Computed values

1. hydroxylated monoclinic (-111) HfO2 with surface densities of 2.3 × 10¹⁴ cm⁻² terminal OH, 2.3 × 10¹⁴ cm⁻² bridging OH and 2.3 × 10¹⁴ cm⁻² H2O, surface Hf atom (bonded to 6 O, and to O of the adsorbate; 1.9 Å below the adsorbate-free surface's top heavy atom) beside reacted hexafluoroacetylacetone (enol) (split into C5HF6O2 (on Hf) and H (on O)), θ = 0.76 nm⁻²: HSE06 ΔSCF on r²SCAN+rVV10 geometries (remark: its lab check passed, but had no case like this; other products may be lower; less sure for a transition metal in a compound) binding energy offset of the hafnium 4f7/2 photoemission peak from the substrate's own peak 0.53 eV